Calculated properties

F lattice diffusion in face-centred cubic Cu by r2SCAN (remark: this method missed its lab check) → substitutional fluorine energy relative to the most stable fluorine state there 0.00 eV, energy difference between the substitutional F–vacancy pair on Cu sites and the most stable state of F there 0.45 eV, excess energy of F on an interstitial site over the most favorable F configuration there 0.90 eV